Calculated properties

crystal & space group & case & functional & remark & result \\
\hline
AlMeCl2 adsorbed on Si(100)-(2×1), with one Cl on each dimer atom & - & coverage 0.85 per nm², intact & r²SCAN+rVV10 & not checked against measurements; counts from the monomer, though the vapour can be largely dimers; at best metastable, as a reacted form is lower in r2SCAN+rVV10 & electronic adsorption energy ΔE$_{ads}$, exothermic negative -0.43 eV \\
SiMe3(OH) adsorbed on bare Ru(0001) & - & coverage 0.99 per nm², intact & rev-vdW-DF2 & - & shortest O-Ru bond length between adsorbate and surface 2.23 Å \\
amorphous Al$_{2}$O$_{3}$ with 7.2×10¹⁴ OH/cm² & - & reaction benzaldehyde → benzaldehyde* (bound by its C and its O), 1.11 nm² cell, gas at 10 Pa & transition-state theory on optB88-vdW//r²SCAN+rVV10 & r2SCAN+rVV10 missed its lab check on sticking probabilities; one patch of a glass that a learned potential made; the product can fall back, so it assumes a further step that takes 1 s; the product is barely a minimum; the slab has a lower form; with estimated vibrations & lg(r$_{net}$ / s⁻¹) per site, competing pathways excluded, T = 150 °C -15.2; lg(r$_{net}$ / s⁻¹) per site, competing pathways excluded, T = 250 °C -14.7; lg(r$_{net}$ / s⁻¹) per site, competing pathways excluded, T = 350 °C -14.8; lg(r$_{net}$ / s⁻¹) per site, competing pathways excluded, T = 450 °C -14.9 \\
gas-phase dissociation SiH2(nBu)⁺ → SiH2 + nBu⁺ (rearranged) & - & - & ωB97M-V//ωB97X-D3(BJ) & not checked against measurements & dissociation energy at 0 K 2.93 eV \\
(100)-(2×1) Si$_{0.5}$Ge$_{0.5}$ with a single H on each dimer atom, after trading 1.6 H per nm² for I & - & 1.23 nm² cell & r²SCAN+rVV10 & from a provisional projection; one random arrangement of the alloy & mean ICOHP of the intact back bonds to Ge, Si before the modification (surface Ge bonded to 1 I of the added atoms) -5.13 eV; mean ICOHP of the intact back bonds to Ge, Si after the modification (surface Ge bonded to 1 I of the added atoms) -5.07 eV \\
amorphous Sn-Zn oxide (Sn:Zn = 1:1) & - & - & DD-RSH-CAM (Thomas-Fermi range) & a learned potential made the glass; not checked against measurements; this method's gaps are too wide, to judge by measurements on In-Ga-Zn oxides; larger cells give narrower gaps & calculated gap with band-tail states included 3.99 eV \\
alpha-quartz silicon dioxide & P3$_{2}$21, No. 154 & Cu incorporated on the Si sublattice, charge +1, spin 2, about C2 symmetry, nucleus: O with 2 Si at 1.59 to 1.63 Å, 4.29 Å from the atom with the most spin, mean of 2 alike & DD-PBE0 on HSE06 geometries & a lower, rearranged state exists & isotropic hyperfine interaction with the oxygen-17 nucleus -1.01 MHz; axial component of the ¹⁷O hyperfine tensor, (A∥ − A$_{iso}$)/2 -1.87 MHz; ¹⁷O quadrupole coupling constant -5.40 MHz; spin density integrated over the atom's Voronoi cell 0.035 electrons \\
O$_{3}$ adsorbed at the hydroxylated (001) surface of anatase TiO$_{2}$, with a terminal OH density of 4.7 nm⁻² & - & coverage 0.78 per nm², intact & ωB97M-V//r²SCAN+rVV10 & not checked against measurements; the real surface's reconstruction is left out & electronic adsorption energy ΔE$_{ads}$, exothermic negative -0.29 eV \\
amorphous InGaZnO4 (cooled at 270 K/ps) & - & O atom (bonded to 1 In and 3 Zn; 3.06 Å from the defect) at interstitial H (charge -1; as H on metal; nearest metals Zn at 1.6 Å, In at 1.9 Å, Zn at 2.9 Å, In at 3.1 Å and Ga at 3.2 Å) & r2SCAN & such values missed their lab check; a learned potential made the glass; usually not the lowest form at this charge; the sign means little, as η is near 1 & C_Q(¹⁷O) -1.68 MHz; electric-field-gradient (EFG) asymmetry η 0.90 \\
loss of one H atom from adsorbed CH$_{2}$CCH to the Mo(111) surface, leaving CHCCH* and H* & - & - & r²SCAN+rVV10//rev-vdW-DF2 & the same calculation in rev-vdW-DF2 missed its lab check & barrier height from the adsorbed reactant to the transition state 0.67 eV \\
interstitial H at the coincidence interface of Al-terminated θ-CuAl2(001) with TiN(001) & - & one solute atom per 0.72 nm², matched at 1:4 surface cells, rotated by 0°, TiN strained by 0.3% and 0.3% & r2SCAN & this method missed its lab check; an idealized interface, with no sites tried inside the TiN & solute-induced change in the work of separation per solute atom in the Rice-Wang model, solute on the TiN side after fracture (negative = embrittling) 0.27 eV; ΔW$_{sep}$ (solute on the TiN fracture surface) 0.06 J/m² \\
gaseous HfBr4 & - & - & PBE0-D3(BJ) & - & r(Hf–Br) between the central atom and the ligand 2.449 Å; IAO atomic charge at the Hf centre 1.05 e; Bader charge of the central Hf atom 2.27 e \\